Simulation summary

Task: estimate the TASK result for an O vacancy near the interface of monoclinic HfO2(001) on amorphous SiO2 (layer: amorphous SiO2, distance from interface 1: 6.2 Å, bonded atoms: 2 Si) (remark: one site in one model; includes a wider rearrangement of the stack; not converged with the cell's size; the same calculation in HSE06 missed its lab check).
Answer: Fermi level above the monoclinic HfO2 VBM at which charge states +2 and 0 have equal formation energy 3.71 eV